Computed values

## monoclinic In5GaAl2N8 (Cm), -2.4% biaxial strain parallel to (001)
DFT (PBEsol) results
electron effective mass: 0.10 electron masses

## rhombohedral Mg2LaTaO6 (R-3), +1% biaxial strain parallel to (0001)
DFT (PBEsol) results
electron effective mass: 0.90 electron masses